With r2SCAN+rVV10, we obtain for CoNi4Pt3 (space group P4/mmm) (remark: doubtful: it includes the strain energy of another functional's geometry) a formation energy of -0.07 eV/atom.

Calculations on V15W (space group Cmmm) with PET-MAD-S 1.6 (machine-learned potential) yield a formation energy of -0.01 eV/atom.

With PET-OMat-S+D3(BJ) (machine-learned potential), we obtain for Ba2Bi2Sn (space group C2/m) a formation energy of -0.69 eV/atom.

With SevenNet-0 (machine-learned potential), we obtain for Sc4Zr3TiCo8 (space group Pm-3m) a formation energy of -0.38 eV/atom.

With DFT (LDA), we obtain for Zn2SnO4 (dizinc stannate) (space group Cmmm) a formation energy of -1.77 eV/atom.

Calculations on In6YZr5 (space group Immm) with hybrid DFT (HSE06) (remark: doubtful: it includes the strain energy of another functional's geometry) yield a formation energy of -0.41 eV/atom.

Calculations on Mg2Pd3Pt (space group Cmmm) with r2SCAN+SOC yield a formation energy of -0.58 eV/atom.

With BEEF-vdW, we obtain for Cu4GeSnTe6 (space group Cm) a formation energy of -0.12 eV/atom.

With r2SCAN-L, we obtain for ordered Sn0.0625Si0.4375Ge0.5 (space group P3m1) a formation energy of 0.06 eV/atom.

With hybrid DFT (HSE06), we obtain for Mo3S5Se5Ti2 (space group Cm) (remark: doubtful: it includes the strain energy of another functional's geometry) a formation energy of -0.89 eV/atom.

With DFT (PBEsol), we obtain for Ca6FNSi2 (space group Fm-3m) a formation energy of -1.14 eV/atom.

Calculations on ordered Mg0.25Cd0.75O (space group Pmmm) with DFT (PBEsol) yield a formation energy of -1.46 eV/atom.

With PET-OMat-S (machine-learned potential), we obtain for Au9Cu (space group P2/m) (remark: doubtful) a formation energy of -0.01 eV/atom.

Calculations on BeCdSe2 (space group Pna21) with DFT (r2SCAN) yield a formation energy of -0.83 eV/atom.

With BEEF-vdW, we obtain for AgS2Y (space group P-421m) a formation energy of -1.42 eV/atom.

With DFT (PBEsol), we obtain for AtCaHO (space group C2/m) a formation energy of -1.87 eV/atom.